First-principles data

amorphous InGaZnO4 quenched at 3 K/ps, Zn atom (bonded to 5 O; to 4 O without the defect; 2.47 Å from the defect) at interstitial H (charge -1; as a hydroxyl; nearest metals Ga at 2.4 Å, Ga at 2.4 Å, Zn at 2.5 Å, In at 3.1 Å and In at 3.2 Å) | HSE06 on r2SCAN geometries (remark: such values missed their lab check; a learned potential made the glass; metals trap two of the electrons, and in HSE06 such forms are almost never as stable as charge +1; includes a lasting rearrangement of the glass) | quadrupole coupling C_Q of ⁶⁷Zn: 15.8 MHz
zinc blende AlN with Y on 50% of the cation sites, stress-free, one quasi-random Al24Y24N48 cell | LDA (remark: not checked against measurements) | energy relative to the wurtzite phase: 159.4 meV per formula unit
hydroxylated β-Ga2O3(010) at a terminal OH coverage of 5.8 nm⁻² and a bridging OH coverage of 5.8 nm⁻², C atom (in C9H24HfN3; bonded to 2 H, N and C; one of 3 alike) of the adsorbed product of the step O-H* + Hf(NEtMe)4 → O-Hf(NEtMe)3* + HNEtMe, areal coverage of 0.73 per square nanometer | r2SCAN ΔSCF on r2SCAN+rVV10 geometries (remark: its lab check passed, but had no case like this; the product may have lower forms) | core-level C 1s binding energy (from the vacuum level of the adsorbate-free surface, calibrated to one measured line): 289.84 eV
Al7InN8 in Cm, substitutional As on the N site (As_{N}), ordered compound, not a random alloy, Wyckoff site 2a, 4 × Al at d_avg = 1.94 Å, Δμi = 0 for every element i (relative to the pure element) | rev-vdW-DF2 with HSE06 band edges (remark: not checked against measurements) | formation energy with Fermi level in mid gap: 4.20 eV | most stable charge with Fermi level in mid gap: 0.00 e
a 6-atom Ag cluster on bare GaAs(110), lowest form found, unreacted with the surface | PBEsol (remark: the same calculation in r2SCAN+rVV10 missed its lab check; a larger cell may hold a lower, longer shape; the flat form isn't level) | binding energy per atom against isolated adatoms (positive if bound): 0.54 eV | energy to detach one atom as an isolated adatom: 0.87 eV | energy per atom relative to the bulk metal: 0.66 eV | binding energy per atom against free atoms (positive if bound): 2.43 eV | energy to split into adsorbed clusters of 4 and 2 atoms: 0.29 eV | energy to split into adsorbed clusters of 3 and 3 atoms: 0.49 eV
antipolar Pbca ZrO2 with a cation-site Al fraction of 6.25% and O-site vacancy fractions of 1.56% compensating plus 1.56% uncompensated, fully relaxed Zr30Al2O62 supercell, one special quasi-random structure | r2SCAN+rVV10 (remark: not checked against measurements) | energy relative to the polar Pca21 phase: 18.9 meV per formula unit
methylated a-SiO2 (SiOCH model) with 2.8 Si-CH3 and 1.4 OH per nm², reaction O-H* + Ru(cymene)(chd) → O-Ru(cymene)(chd·H)* (Ru(cymene)(chd) = (1,3-cyclohexadiene)(p-cymene)ruthenium) at a full inhibitor layer of bis(dimethylamino)dimethylsilane (bound by SiMe2(NMe2)2 + H* → SiC4H12N* + C2H7N; 0.7 per nm²), slab cell with a surface area of 1.45 nm² | HSE06-D3(BJ)//r2SCAN+rVV10 (remark: not checked against measurements; one patch of a glass that a learned potential made; the slab may have a lower form) | reaction energy (from the separated reactants to the adsorbed products): -0.41 eV
zinc-blende GeSi, substitutional Mg on the Ge site (Mg_{Ge}), modeled as ordered, q = -2 defects at 1E20/cm³, no phonon scattering by electrons or holes | r2SCAN + T-matrix and Boltzmann transport (remark: this method missed its lab check on dopants that give free carriers; the change in the bonds probably reaches beyond the atoms calculated; the real, disordered material conducts heat much less well) | lattice thermal conductivity at 300 K (with only the defect's mass change): 90.9 W/(m K) | lattice thermal conductivity at 300 K (with only the defect's force-constant change): 50.0 W/(m K)
gas-phase dissociative ionization e⁻ + SiMe2F(NHSiMe3) → SiMe2(NHSiMe3)⁺ + F + 2 e⁻ | r2SCAN-D4//ωB97X-D3(BJ) (remark: not checked against measurements) | thermochemical threshold energy at 0 K: 12.30 eV
OH-terminated m-HfO2(-111) (terminal OH: 2.3 nm⁻², bridging OH: 2.3 nm⁻²), C atom (in C12H14Hf; bonded to 3 C and Hf; C-C 1.41 to 1.49 Å, C-Hf 2.62 Å) of the adsorbed product of the step O-H* + O-Hf(MeCp)2(OMe)* → (O)2Hf(MeCp)2* + MeOH (earlier: Hf(MeCp)2Me(OMe) binds at O-H and loses Me as CH4), areal coverage of 0.76 per square nanometer | HSE06 ΔSCF on r2SCAN+rVV10 geometries (remark: its lab check passed, but had no case like this; the product may have lower forms) | core-level C 1s binding energy (from the vacuum level of the adsorbate-free surface, calibrated to one measured line): 289.94 eV
aqueous [VOCl2(H2O)3]⁺ ion, distorted coordination octahedron, total spin 0 | ωB97M-V/SMD//B3LYP-D4 with no outer waters | HOMO energy: -11.089 eV | LUMO energy (may be a diffuse state): -2.640 eV | continuum solvation energy: -366.7 kJ/mol | dipole moment (about the center of mass): 14.87 D
a free-standing (210) film of 5 cation layers cut from antipolar orthorhombic (Pbca) ZrO2, indexed on a 10.1 × 5.3 × 5.1 Å cell, bare | one-shot HSE06 on r2SCAN+rVV10 orbitals and geometries (remark: not checked against measurements) | surface energy (mean of both faces): 1.61 J/m2 | energy relative to the bulk monoclinic (P21/c) phase: 801.3 meV per cation | energy of the crystal that it was cut from relative to the bulk monoclinic (P21/c) phase: 54.5 meV per cation
anatase TiO2 with 5 Hf for Ti in 8 formula units, one quasi-random cell, stress-free, space group P2 | PBEsol (remark: not checked against measurements) | lowest zone-center optical phonon (24-atom cell, no LO-TO splitting): 40 cm-1 | highest zone-center optical phonon (24-atom cell, no LO-TO splitting): 848 cm-1
aqueous cleavage of the Si-O bond of Si(CH3)3-OSi(OH)3 (a cluster model of a silylated oxide or low-k film) by NH2OH (by its O), 3 additional explicit water molecules, 1 M etchant, direct pathway without adduct formation | PBE0-D3(BJ)/SMD//B3LYP-D4 (remark: this method missed its lab check; the change with temperature is unreliable; a lower path may exist) | log10 of the Eyring rate per bond in s⁻¹ (80 °C, 1 mol/L of etchant): -6.5
4H-CSi, substitutional F on the C site (F_{C}), 4H polytype, hexagonal C site, charge state +1, F relaxed off-center | PBEsol (remark: from a small supercell, whose images affect the defect strongly) | distance from F to Si (the nearest Si among the neighbors of F and of its starting site): 1.75 Å | distance from F to Si (the 2nd nearest Si among the neighbors of F and of its starting site): 1.89 Å | distance from F to Si (the 3rd to 4th nearest Si among the neighbors of F and of its starting site): 2.49 Å | distance from F to C (the nearest C among the neighbors of F and of its starting site): 2.50 Å
gas-phase dissociative ionization e⁻ + GaMe2(OCH2CF3) → GaMe2 + OCH2CF3⁺ (rearranged) + 2 e⁻ | PBE0-D3(BJ)//ωB97X-D3(BJ) (remark: not checked against measurements) | thermochemical threshold energy at 0 K: 12.05 eV
substitutional Co on the Mo site in freestanding 2H-MoS2 monolayer | dielectric-dependent range-separated hybrid r2SCAN (remark: such values missed their lab check) | transition level above valence band (+2/+1): -0.20 eV | transition level below conduction band (+2/+1): 2.95 eV | transition level relative to the vacuum level (+2/+1): -6.86 eV | transition level above valence band (+1/0): 0.75 eV | transition level below conduction band (+1/0): 2.00 eV | transition level relative to the vacuum level (+1/0): -5.91 eV
interstitial H in non-crystalline Ga-Zn oxide of metal ratio Ga:Zn = 5:1, sample average | HISS (remark: a learned potential made the glass; not checked against measurements) | transition level below conduction band (+1/-1, between each charge's most stable site, counting only the hydride at -1): 0.06 eV | transition level below conduction band (+1/-1, between each charge's most stable site): 0.15 eV
process CoClBr2(g) + e⁻ → CoBr2(g) + Cl⁺(g) + 2e⁻ | r2SCAN-D4//ωB97X-D3(BJ) (remark: not checked against measurements) | thermochemical threshold energy at 0 K: 15.63 eV
BF3 on the fully Si–CH3 terminated Si(111) surface, coverage 0.87 per nm², reacted: split into BCH3F2 (with CH3 from the surface, unbound) and F (on Si), 1 B-F bond opened | RPBE-D3//r2SCAN+rVV10 (remark: not checked against measurements; other products may be lower) | reactive adsorption energy from the gas (negative if exothermic): -0.30 eV
threefold-coordinated Ge atom with one dangling bond and three O neighbours, near the interface between GeO2 and Ge(001), 3.7 Å into the amorphous GeO2 from interface 2, total charge 0, reaction: Ge-H + H′2 → Ge-H′ + HH′ | HSE06 + transition-state theory with a kT/h prefactor (remark: one path at one site in one model; the products have a lower arrangement; not checked against measurements) | log10 of the zero-point-corrected reverse rate per second (at 125 °C): -23.7 | log10 of the zero-point-corrected reverse rate per second (at 400 °C): -8.5
reaction AlH(CH3)2* → Al(CH3)2* + H* on Al-terminated θ-CuAl2(001) precovered with 2.2 acac per nm², 1.83 nm² cell, acac: acetylacetonate | RPBE//rev-vdW-DF2 (remark: this method puts whole depositions too far uphill; the surface itself rearranges; the layer rearranges into a lower form than its reference; the layer has a lower arrangement that the search missed) | reaction energy (each species adsorbed separately): 0.44 eV
amorphous In-Ga-Zn oxide (In:Ga:Zn = 2:1:3), H atom (neighbours Zn at 1.69 Å (which has 4 O), Zn at 1.70 Å (3 O); nearest O at 2.51 and 2.64 Å) at interstitial H (charge 0; as H on metal; nearest metals Zn at 1.7 Å, Zn at 1.7 Å, Zn at 2.6 Å, Zn at 2.8 Å and Zn at 3.1 Å) | HSE06 on r2SCAN geometries (remark: a learned potential made the glass; this form is never the stable one in HSE06) | isotropic ¹H hyperfine coupling: 541 MHz | principal ¹H hyperfine value (smallest in size): 540 MHz | principal ¹H hyperfine value (middle in size): 541 MHz | principal ¹H hyperfine value (largest in size): 541 MHz
elementary step *EtCp + *O → *cyclo[C(CHCH3)CHCHCHCH] + *OH over Ru(10-11) | harmonic transition-state theory on optB88-vdW//rev-vdW-DF2 (remark: the same calculation in rev-vdW-DF2 missed its lab check on barriers) | log10 of the forward rate constant in s⁻¹ (200 °C, per site at unit coverages): 1.0 | log10 of the forward rate constant in s⁻¹ (300 °C, per site at unit coverages): 3.1 | log10 of the forward rate constant in s⁻¹ (400 °C, per site at unit coverages): 4.7 | log10 of the backward rate constant in s⁻¹ (300 °C, per site at unit coverages): 2.8